Simulation summary

crystal  system  method  remark  result
amorphous In-Ga-Zn-O (In:Ga:Zn = 1:1:4)  12 In atoms, quenched structure 5, no defects  DFT (r2SCAN)  such values missed their lab check, which had only other elements; a learned potential made the glass  absolute indium-115 quadrupolar coupling C_Q averaged over all indium atoms 172 MHz; average absolute nuclear quadrupole coupling constant (C_Q) of ¹¹⁵In for the 8 sites with 5-fold oxygen coordination 176 MHz; average absolute nuclear quadrupole coupling constant (C_Q) of ¹¹⁵In for the 3 sites with 6-fold oxygen coordination 159 MHz
amorphous In-Ga-Zn oxide (In:Ga:Zn = 2:1:2)  28 In atoms, defect-free, quenched sample 6  HSE06 on r2SCAN geometries  such values missed their lab check, which had only other elements; a learned potential made the glass  absolute indium-115 quadrupolar coupling C_Q averaged over all indium atoms 200 MHz; average absolute nuclear quadrupole coupling constant (C_Q) of ¹¹⁵In for the 4 sites with 4-fold oxygen coordination 253 MHz; average absolute nuclear quadrupole coupling constant (C_Q) of ¹¹⁵In for the 13 sites with 5-fold oxygen coordination 211 MHz; average absolute nuclear quadrupole coupling constant (C_Q) of ¹¹⁵In for the 11 sites with 6-fold oxygen coordination 169 MHz
amorphous In-Zn-O with In:Zn = 1:5  defectless  r2SCAN with semicore states  such values missed their lab check, which had only other elements; a learned potential made the glass  mean ¹¹⁵In NQCC magnitude (C_Q, average of 6 quenched configurations) 200 MHz; ¹¹⁵In NMR quadrupolar coupling C_Q (mean absolute value, minimum over 6 melt-quench models) 158 MHz; highest per-sample mean magnitude of the ¹¹⁵In nuclear quadrupole coupling constant C_Q across 6 quenched samples 231 MHz; sample-to-sample 1σ of the mean ¹¹⁵In quadrupolar coupling strength C_Q, 6 quenched samples 25 MHz
amorphous In-Ga-Zn-O (In:Ga:Zn = 1:4:1)  12 In atoms, quenched structure 8, no defects  HSE06 on r2SCAN geometries  such values missed their lab check, which had only other elements; a learned potential made the glass  absolute indium-115 quadrupolar coupling C_Q averaged over all indium atoms 176 MHz; average absolute nuclear quadrupole coupling constant (C_Q) of ¹¹⁵In for the 3 sites with 5-fold oxygen coordination 182 MHz; average absolute nuclear quadrupole coupling constant (C_Q) of ¹¹⁵In for the 7 sites with 6-fold oxygen coordination 160 MHz